Computed values

* tetragonal IrMnO4 (I41md, tetragonal): Boltzmann equation in r²SCAN r2SCAN BTE coherent share of κ_lat at room temperature 0.54 %, r2SCAN average phonon linewidth-to-frequency ratio at room temperature 0.5 %